First-principles data

At the DFT-r2SCAN level, a neutral Ca-on-Pd antisite defect (Ca_Pd) in tetragonal CaPd2In7 (I4/mmm) (periodic cell with 30 atoms) shows an average DOS within approximately ±0.4 eV of the Fermi level of 0.364 states/eV per atom.
According to DFT-PBEsol, a Pt substitutional on Ni (Pt_Ni) in cubic Ni2Zn3Ge (Fd-3m) (1/8 substitution) has an average DOS within approximately ±0.4 eV of the Fermi level of 0.328 states/eV per atom.
According to DFT-PBEsol, Co substituting for Ru in MoRu2Ni (P4/mmm) (1 in 16) has an average DOS within approximately ±0.4 eV of the Fermi level of 0.839 states/eV per atom, a spin polarization near the Fermi level of 0.14 %, a total spin magnetic moment of the cell of 1.548 Bohr magnetons and a largest single-site spin moment (m_max) of 1.013 Bohr magnetons.
According to OFR2, a neutral Pt vacancy (V_Pt) (site 1 of 4) in tetragonal Mg2Pt9Ga (P4/mmm) (periodic cell with 24 atoms) has an average DOS within approximately ±0.4 eV of the Fermi level of 0.753 states/eV per atom.
At the DFT-HSE06 level, an In substitutional on Si (In_Si) in trigonal Zr6FeSi2 (P31m) (1/6 substitution) (remark: doubtful: the cells may differ in a second way, such as a distortion that only some of them made, so their differences needn't come from the stated change) shows an average DOS within approximately ±0.4 eV of the Fermi level of 0.657 states/eV per atom.
According to DFT-HSE06, a Zn substitutional on Al (Zn_Al) in A15 Mo3Al (1/8 substitution) has an average DOS within approximately ±0.4 eV of the Fermi level of 0.342 states/eV per atom.
At the optPBE-vdW level, cubic perovskite BaNbO3 (remark: doubtful) shows an average DOS within approximately ±0.4 eV of the Fermi level of 0.296 states/eV per atom.
According to DFT-PBEsol, Zn substituting for Rh in WRh3 (P63/mmc) (1 in 18) has an average DOS within approximately ±0.4 eV of the Fermi level of 0.669 states/eV per atom.